Simulation summary

Formula, Space group, Case, Method, Remark, Result, expt.
Sr2CaAg2Al7, C2/m, "Cd at the Al position (6-fold site), 1 in 21", r²SCAN, -, lattice constant a 9.906 Å; lattice constant b 5.720 Å; lattice constant c 9.699 Å; mean distance from the doped site to its 6 nearest neighbours 2.955 Å; change in volume per atom 0.755 %, -
Cs2Ca2AsSb, P4mm, -, r2SCAN0, -, volume 40.2 Å³ per atom, -
ScPtAg, P4/nmm, -, PET-MAD-S 1.6 (machine-learned potential), -, lowest optical phonon at the zone centre (negative if imaginary) 46.01 cm⁻¹, -
Tl3OAt, P6_3/mmc, -, HSE06, -, mean electron mass 0.23 electron masses, -
IrB3, P6_3/mmc, -, r²SCAN, -, density of states within about 0.2 eV of the Fermi level 0.379 states/eV per atom, -
Zn3Hg2Se2Te3, Imm2, -, r²SCAN, -, volume 28.6 Å³ per atom, -
Co5Ga4Al(101) slab, P4/mmm, 8.3 Å film, HSE06, doubtful, work function 4.22 eV, -
Ti4VPd3, P4/mmm, "(110) surface, 8.1 Å film", PBEsol, -, work function 4.24 eV, -
CoAuAgSn2(11-20) slab, P3m1, 4.3 Å film, PBEsol, -, net moment 0.03 μB per atom, -
BaAg4Zn4, I4/m, "(001) surface, 9.1 Å film", HSE06, doubtful, density of states within about 0.2 eV of the Fermi level 0.352 states/eV per atom, -
6H-ZnS, P63mc, "Ge substituting for S (site 1 of 3), 1 in 24", PET-OMat-S (machine-learned potential), -, substitution energy 3.87 eV, -
Au4Cu(101) slab, I4/mmm, 11.3 Å film, EAM (force field), -, surface energy 1.62 J/m², Cu0.2Au0.8 (alloy): mean surface energy = 1.14 J/m² (1123 K)
L21 TiCu2Al, -, -, sX-LDA, -, density of states within about 0.4 eV of the Fermi level 0.355 states/eV per atom, -
CdHg3Te4, I-42m, "neutral Cd vacancy, 32-atom cell, from the pure elements", PBEsol, doubtful, defect formation energy 1.87 eV, -
Ag3Al(100) slab, C2/m, 10.0 Å film, r2SCAN+SOC, doubtful: it includes the strain energy of another functional's geometry, surface energy 1.11 J/m², -
Rh3Al4(0001) slab, R-3m, 6.7 Å film, HSE12+SOC, -, work function 4.25 eV, -